1. Sc3SrAs3 (P2_1/m): r²SCAN (remark: the magnetic order is undecided) net magnetic moment μ 0.1 Bohr magnetons per atom
2. ZnAu6Mn (I4mm): r²SCAN net magnetic moment μ 0.0 Bohr magnetons per atom
3. AgV2La (Cmmm): r²SCAN net magnetic moment μ 0.0 Bohr magnetons per atom
4. V2IrO5 (Pmn2_1): r2SCAN+U (remark: the magnetic order is undecided) net magnetic moment μ 0.3 Bohr magnetons per atom
5. MgTaO (P21/m): r²SCAN net magnetic moment μ 0.0 Bohr magnetons per atom
6. NbLi4O5 (P-1): HSE06 (remark: the magnetic order is undecided) net magnetic moment μ 0.1 Bohr magnetons per atom
7. VGaFe2O6 (P1): r2SCAN+U (remark: the magnetic order is undecided) net magnetic moment μ 0.0 Bohr magnetons per atom
8. IrScBiO6 (P321): r2SCAN+rVV10 net magnetic moment μ 0.0 Bohr magnetons per atom
9. AlFeY (Imma): r²SCAN (remark: the magnetic order is undecided) net magnetic moment μ 0.0 Bohr magnetons per atom [lab value: AlFeY (MgZn2 type, P63/mmc): saturation moment per atom = 0.033 μB]
10. In2GeO2 (P21/m): r²SCAN net magnetic moment μ 0.0 Bohr magnetons per atom
11. VSeF2 (P2_1/c): r2SCAN+U+rVV10 net magnetic moment μ 0.0 Bohr magnetons per atom
12. IrCu3O5 (P6_3/mmc): r²SCAN (remark: the magnetic order is undecided) net magnetic moment μ 0.1 Bohr magnetons per atom
13. hafnium carbonate (Hf(CO3)2) (P-1): r2SCAN+rVV10 net magnetic moment μ 0.0 Bohr magnetons per atom
14. VWSi2 (P2/m): r²SCAN (remark: the magnetic order is undecided) net magnetic moment μ 0.0 Bohr magnetons per atom
15. YBa3N3 (P2_1/c): r²SCAN net magnetic moment μ 0.0 Bohr magnetons per atom
16. W3Ti (Fm-3m): r²SCAN net magnetic moment μ 0.0 Bohr magnetons per atom